Calculations on wolframite-type ScTaO4 (face: (1 2 -1)) with DFT-r2SCAN yield an area fraction of {12−1} facets in the Wulff shape of 10 %.